Calculated properties

compound, symmetry, theory, result
monoclinic C4H6N8S2, P2_1/c, r2SCAN+rVV10, energy of formation 0.16 eV per atom
rhombohedral Sc2CS, R-3m, DFT-r2SCAN, plasma frequency 0.69 eV; rms Fermi velocity 3.19 ×10⁵ m/s; resistivity times mean free path 337 ×10⁻¹⁶ Ω m²; lowest plasma frequency 0.65 eV; highest plasma frequency 0.72 eV; resistivity times mean free path along best axis 321 ×10⁻¹⁶ Ω m²
orthorhombic CuGdCaSe2S, Cmcm, DFT-r2SCAN, electron mass (along a) 0.34 m_e; electron mass (along b) 1.1 m_e; electron mass (along c) 2.6 m_e
YPdPtIn, P-3m1, DFT-r2SCAN, field gradient Vzz (Y) -3.92 ×10²¹ V/m²; field gradient's asymmetry (Y) 0.00; field gradient Vzz (Pd) -4.62 ×10²¹ V/m²; field gradient's asymmetry (Pd) 0.00; quadrupole coupling size (Pd) 73.7 MHz; highest NQR line (Pd) 22.1 MHz
cubic InYbFr2I6, Fm-3m, r2SCAN+rVV10, states at Fermi level with spin-orbit coupling 0.80 per eV per atom
trigonal BiAgTlBr6, P-31c, r2SCAN+rVV10, nearest neighbours (Ag–Br) 2.79 Å; nearest neighbours (Bi–Br) 2.87 Å; nearest neighbours (Tl–Br) 3.03 Å
tetragonal AlCrMo, I4mm, DFT-r2SCAN, mean Bader charge (Mo) -0.93 e; mean Bader charge (Cr) 0.07 e; mean Bader charge (Al) 0.86 e
rhombohedral Pu3Rb4SbTe8, R-3m, r2SCAN+rVV10, volume 38.2 Å³ per atom